First-principles data

hexagonal MoPtS4 (P-6m2, No. 187)
functional: DFT (PBEsol)
density of states within about 0.2 eV of the Fermi level: 0.536 states/eV per atom